Task: estimate the r²SCAN result for an O atom (bonded to 3 Ga at 1.90 to 1.92 Å) in Ga2O3 in the amorphous state (sample 8, generated by quenching, no defect introduced) (remark: such values missed their lab check; a learned potential made the glass).
Answer: electric quadrupole coupling constant C_Q of the O-17 nucleus 6.07 MHz and η_Q 0.22